DFT results

Calculations on tetragonal Ta-Ru-Rh compound Ta₃RuRh₂ in P4/mmm with DFT (r2SCAN) yield a plasma frequency of 5.94 eV, a rms Fermi velocity of 4.74 ×10⁵ m/s, a resistivity times mean free path of 7.26 ×10⁻¹⁶ Ω m², a lowest plasma frequency of 4.85 eV, a highest plasma frequency of 6.42 eV and a resistivity times mean free path along best axis of 6.28 ×10⁻¹⁶ Ω m².
With r²SCAN+rVV10, we obtain for tetragonal NiFeTe₂ (nickel iron telluride) in P4̄m2 a nearest neighbours (Fe–Te) of 2.55 Å and a nearest neighbours (Ni–Te) of 2.55 Å.
With r²SCAN+U, we obtain for Bi2CoRuO8 in Cmmm an elastic constant (C11) of 322 GPa, an elastic constant (C12) of 9.0 GPa, an elastic constant (C13) of 154 GPa, an elastic constant (C22) of 315 GPa, an elastic constant (C23) of 79.9 GPa and an elastic constant (C33) of 330 GPa.
Calculations on rhombohedral Rb₂Np₃ZrO₁₂ (rubidium neptunium zirconium oxide) in R3̄m with r²SCAN+U yield a largest spin moment within a sphere of 1.03 μB.